Calculated properties

Crystal, Symmetry, Case, Functional, Density of states within about 0.4 eV of the Fermi level [states/eV per atom]
S5Se3Zr4, Pm, keeping the Pt4S5Se3 lattice, PBE, 0.265
intermetallic CuAl5, P-3m1, keeping the TiAl5 lattice, PBE, 0.385